formula; symmetry; system; method; remark; result
InGaZnO4; P2/m; Mg on Zn's site next to interstitial H, Ga and Zn ordered in rows, charge +1, C1 symmetry, local vibrational mode: the highest of 3, mainly a stretch of O-H; HSE06 at r2SCAN's lattice; -; harmonic wavenumber 3726 cm-1
InF3(01-12); -; reaction In* + 3 F* + PMe3(g) → In vacancy + InF3(PMe3)(g) at a top In atom (originally bonded to 6 F), 1.17 nm² cell; RPBE//r2SCAN+rVV10; not checked against measurements; overall reaction energy per atom removed 2.03 eV